Computed values

With DFT (r2SCAN), we obtain for Zr₂In₃ in P4/m, tetragonal an electronic DOS in a window of about ±0.4 eV centered on the Fermi energy of 0.464 states/eV per atom.
Calculations on MoCo₅Pt₆ in Immm, orthorhombic with DFT (PBEsol) yield an electronic DOS in a window of about ±0.4 eV centered on the Fermi energy of 1.138 states/eV per atom, a spin polarisation near the Fermi level of -52.95 %, a Voigt–Reuss–Hill shear modulus of 133.2 GPa, a VRH Young's modulus of 341.0 GPa, a maximum local spin moment of 1.887 Bohr magnetons and an isotropic Poisson ratio (VRH) of 0.280.
With hybrid DFT (HSE06), we obtain for a neutral H interstitial in Eu2SO6 in C2/c (36-atom cell) (remark: doubtful: the run may have ended in a false, metastable or unconverged electronic or spin state) an electronic DOS in a window of about ±0.4 eV centered on the Fermi energy of 0.234 states/eV per atom and a maximum local spin moment of 6.144 Bohr magnetons.
Calculations on C replacing N (C_N) in Ba₆PdN in R3̄, rhombohedral (on 1 of 4 sublattice sites) with AM05 yield an electronic DOS in a window of about ±0.4 eV centered on the Fermi energy of 0.893 states/eV per atom.
With optB88-vdW, we obtain for HfNb₂Zr₃GeSi₂ in Amm2, orthorhombic an electronic DOS in a window of about ±0.4 eV centered on the Fermi energy of 0.539 states/eV per atom.
With WC, we obtain for SrCaAuSi3 in Fmmm an electronic DOS in a window of about ±0.4 eV centered on the Fermi energy of 0.240 states/eV per atom.
Calculations on a neutral Mn vacancy (site 1 of 3) in Nb6Mn5Ru in Immm (24-atom cell) with hybrid DFT (HSE06) yield an electronic DOS in a window of about ±0.4 eV centered on the Fermi energy of 0.342 states/eV per atom.
Calculations on a neutral La-on-Mg antisite (La_Mg) in MgLaCuGa in F4̄3m, cubic (periodic cell with 32 atoms) with DFT (r2SCAN) yield an electronic DOS in a window of about ±0.4 eV centered on the Fermi energy of 0.445 states/eV per atom.
With DFT (r2SCAN), we obtain for a neutral Rh vacancy in CuRh2O4 in Fd-3m (28-atom cell) an electronic DOS in a window of about ±0.4 eV centered on the Fermi energy of 0.654 states/eV per atom, a spin polarisation near the Fermi level of -30.72 %, a total magnetic moment per cell of 4.99 Bohr magnetons and a maximum local spin moment of 0.428 Bohr magnetons.
Calculations on Pd₆AgAlGa in Fmm2, orthorhombic with hybrid DFT (HSE06) yield an electronic DOS in a window of about ±0.4 eV centered on the Fermi energy of 0.262 states/eV per atom and an E_mix (ref. Pd₆AgAl₂ and Pd₆AgGa₂, both Fmmm) of -0.164 meV per atom.
Calculations on TaNb₃Co₄P₄ in Pm, monoclinic with DFT (r2SCAN) yield an electronic DOS in a window of about ±0.4 eV centered on the Fermi energy of 0.672 states/eV per atom and an E_mix (ref. TaCoP and NbCoP, both Pnma) of -1.313 meV per atom.
Calculations on the neutral Ti self-interstitial (Tiᵢ) in LaTi₂Ir₂ in I4/mmm, tetragonal (periodic cell with 25 atoms) with DFT (r2SCAN) yield an electronic DOS in a window of about ±0.4 eV centered on the Fermi energy of 0.781 states/eV per atom.
Calculations on Cd replacing Mg (Cd_Mg) (next to 12 Mg) in Mg₃Sc₂Ru in P4/mmm, tetragonal (on 1 of 27 sublattice sites) with DFT-LDA yield an electronic DOS in a window of about ±0.4 eV centered on the Fermi energy of 0.478 states/eV per atom.
Calculations on Zr replacing Hf (Zr_Hf) (18-fold site) in Hf₂Ni₁₂P₇ in P6̄, hexagonal (on 1 of 4 sublattice sites) with hybrid DFT (HSE06) yield an electronic DOS in a window of about ±0.4 eV centered on the Fermi energy of 0.262 states/eV per atom.
With r2SCAN+D3(BJ), we obtain for Hf₂TaS₄Se₂ in P3̄m1, trigonal an electronic DOS in a window of about ±0.4 eV centered on the Fermi energy of 0.257 states/eV per atom.
Calculations on Y₃ZnAl₂ in P4/mmm, tetragonal with DFT (PBEsol) yield an electronic DOS in a window of about ±0.4 eV centered on the Fermi energy of 0.586 states/eV per atom.
Calculations on the neutral Cu vacancy (V_Cu) in InAuCuBi in P3m1, trigonal (periodic cell with 36 atoms) with r2SCAN+SOC yield an electronic DOS in a window of about ±0.4 eV centered on the Fermi energy of 0.357 states/eV per atom.
Calculations on Sr2Ag4GaSn3 in C222 with hybrid DFT (HSE06) yield an electronic DOS in a window of about ±0.4 eV centered on the Fermi energy of 0.415 states/eV per atom.
With mBEEF, we obtain for A15 V₃Rh an electronic DOS in a window of about ±0.4 eV centered on the Fermi energy of 0.875 states/eV per atom.
Calculations on the neutral Al self-interstitial (Alᵢ) in HfCrAlC in P6̄m2, hexagonal (periodic cell with 32 atoms) with HISS yield an electronic DOS in a window of about ±0.4 eV centered on the Fermi energy of 0.222 states/eV per atom, a spin polarisation near the Fermi level of -0.78 % and a maximum local spin moment of 2.525 Bohr magnetons.
With WC, we obtain for In replacing Ga (In_Ga) in BaAu₂GaGe in I4̄m2, tetragonal (In doping level: 11.1%) an electronic DOS in a window of about ±0.4 eV centered on the Fermi energy of 0.468 states/eV per atom.
Calculations on vanadium replacing Ta in Sr₂ZrTaO₆ in P1̄, triclinic (on 1 of 4 sublattice sites) with DFT (PBEsol) yield an electronic DOS in a window of about ±0.4 eV centered on the Fermi energy of 0.185 states/eV per atom, a spin polarisation near the Fermi level of 19.39 %, a total magnetic moment per cell of 2.578 Bohr magnetons and a maximum local spin moment of 1.726 Bohr magnetons.
Calculations on CaCu₄In in F4̄3m, cubic with HSE12 yield an electronic DOS in a window of about ±0.4 eV centered on the Fermi energy of 0.287 states/eV per atom.
Calculations on As replacing P (As_P) (8-fold site) in Sc₃P₂ in Pnma, orthorhombic (As doping level: 6.25%) with DFT (r2SCAN) yield an electronic DOS in a window of about ±0.4 eV centered on the Fermi energy of 0.679 states/eV per atom.